DFT results

1. SiCl3N(C(CH3)(NCH3))(CH3) adsorbed on Si-terminated CoSi2(111): rev-vdW-DF2 (remark: a lower, chelated state may have been missed) d(N_ads–Si_surf), shortest 1.88 Å, d(N_ads–Co_surf), shortest 2.06 Å, d(C_ads–Si_surf), shortest 2.05 Å, length of the longest C-N bond within the adsorbed species 1.51 Å, C–C bond length in the adsorbate 1.53 Å, N–Si bond length in the adsorbate 1.72 Å
2. N/Si(100)-(2×1) (atomic adsorption, each dimer precovered with one OH and one H, all OH on one side of the row), coverage 0.85 per nm²: r2SCAN+rVV10 (remark: the gap nearly closes, so it's sensitive to the cell and method; a bond of the surface opens) length of the shortest adsorbate-to-surface N-Si bond 1.66 Å
3. adsorbed N2H4 on clean Pnma NiSi(010), with b the shortest cell edge, coverage 0.89 per nm², intact: RPBE (remark: the thin slab distorts; the surface is metastable, as it has a lower form; at best metastable, as a reacted form is lower in r2SCAN+rVV10) length of the shortest adsorbate-to-surface N-Si bond 2.00 Å
4. SiMe3(NMe2) adsorbed on α-cristobalite SiO2(101) with 4.9 F per nm², coverage 0.61 per nm², intact: r2SCAN+rVV10 length of the shortest adsorbate-to-surface N-Si bond 2.07 Å, largest change in d(Si–N) from the free to the adsorbed molecule 0.120 Å, largest change in d(C–N) from the free to the adsorbed molecule 0.043 Å, largest change in d(Si–C) from the free to the adsorbed molecule -0.019 Å